Ca6AuSiN2 (Fm-3m) / MACE-MPA-0 (machine-learned potential) / Hill shear modulus: 34.63 GPa / isotropic Young's modulus in the Voigt–Reuss–Hill (VRH) scheme: 86.03 GPa / second-order elastic constant C11: 94.76 GPa / second-order elastic constant C12: 35.99 GPa / second-order elastic constant C44: 38.66 GPa / ν (Hill average): 0.242